compound, case, theory, remark, log10 of the uptake rate on W(110) over that on SiO2 (150 °C), log10 of the uptake rate on W(110) over that on SiO2 (350 °C)
clean W(110) surface versus an a-SiO2 surface with 4.1 OH groups per nm², "initial uptake of HfCl4 after the inhibitor benzotriazole (100 Pa; a layer with a one-molecule gap in each cell wherever it stays), partial pressure of the precursor: 10 Pa", transition-state theory on r2SCAN+rVV10 (no better than guessing on published processes), "this method missed its lab check on sticking probabilities; first steps on ideal surfaces, not a film's selectivity; one patch of a glass that a learned potential made; the slab has a lower form; this approach missed its lab check on selectivity; uptake on SiO2 may be too low; uptake on W(110) may be too high", 0.0, 2.1